DFT results

Compound  Case  Functional  Remark  E_des(product) [eV]
silylated alpha-cristobalite SiO2 (101) surface, 2.4 O-SiMe3 and 2.4 OH per square nanometer  etch step (*O)Si(CH3)3 + HF(g) → (*O)SiF(CH3)2 + CH4(g) (HF replacing CH3), lateral cell area of 1.63 nm²  r2SCAN+rVV10  not checked against measurements; a better way to the gas may need less  0.17